According to HSE12s, MnFe4Pt3Pd4 [No. 47] (shear strain of +1.5% between the [100] and [010] directions) (remark: not the ground state) has a calculated E_gap of 0.00 eV.

At the HSE06 level, CrN [No. 139] (remark: doubtful) shows a calculated E_gap of 1.11 eV.

At the M08-SO level, Hg4Zn4SeSTe6 [No. 1] shows a calculated E_gap of 2.22 eV.

According to DD-r²SCANH, TlAg2BiCl6 [No. 148] has a calculated E_gap of 4.97 eV.

According to HSE06+D3(BJ), GaSb2Se [R3m] has a calculated E_gap of 0.00 eV.

At the GW (G0W0 from PBE) level, ZrMoWO8 [Cm] (at 3 GPa) shows a calculated E_gap of 4.59 eV.

According to LDA+SOC, ZrNbSe2Te2 [No. 164] has a calculated E_gap of 0.00 eV.

According to HSE06, Ba2BiVN4 [No. 99] has a calculated E_gap of 0.00 eV.

At the HSE06 level, Mg4ZnSe5 [No. 160] shows a calculated E_gap of 3.05 eV.

According to PBEsol, CaPdPO6 [No. 149] has a calculated E_gap of 0.00 eV.

According to sX-LDA, Si2CP4 [No. 41] (shear strain of +3.6% between the [010] and [100] directions) has a calculated E_gap of 0.20 eV.

At the TM level, ZrMo2SiC4 [P3m1] (+1% biaxial strain in the (11-20) plane, other dimensions held) shows a calculated E_gap of 0.00 eV.

At the HSE06 level, wurtzite InSb (ε_[0001] = +1.2%, uniaxial) shows a calculated E_gap of 0.26 eV. Measurements on unstrained InSb (zincblende, F-43m) find a band gap of 0.18 eV (298 K).

According to rVV10, Mg2MnIBr5 [No. 8] (ferromagnetic (010) sheets with alternating magnetization) has a calculated E_gap of 1.79 eV.

At the LDA+U level, C20H8I2Mn2O8S2 [No. 2] shows a calculated E_gap of 1.82 eV.

According to LDA, Mn2FeCoNi2 [No. 156] (shear strain of +4.5% between the [11-20] and [1-100] directions) has a calculated E_gap of 0.00 eV.

According to r²SCAN+D3(BJ), In3Al3Se2Te4 [No. 8] (-1% biaxial strain parallel to (001)) has a calculated E_gap of 1.46 eV.

According to PBEsol, MgCdMo2O8 [P2] (on the lattice of MgZnMo2O8) has a calculated E_gap of 2.37 eV.

According to HSE06+D3, C6H2Cl2O4 [No. 14] (+2% biaxial strain parallel to (001), zero out-of-plane strain) has a calculated E_gap of 2.13 eV.

According to PBE0-1/3, Zn3Se2Te [No. 119] (+3% strain along the [100] axis, no transverse cell relaxation) has a calculated E_gap of 2.99 eV.

At the MS1 level, hexagonal SrNiO3 (+3% strain along the [1-100] axis, no transverse cell relaxation) shows a calculated E_gap of 2.03 eV.

According to HSE06, Cd6Zn4Se2TeS7 [No. 6] has a calculated E_gap of 1.11 eV.

At the B3PW91 level, C14H10N2 [P21/c] (at 1 GPa) shows a calculated E_gap of 3.72 eV.

According to r2SCAN, Fe5Al6 [No. 71] (-1% biaxial strain parallel to (010)) has a calculated E_gap of 0.00 eV.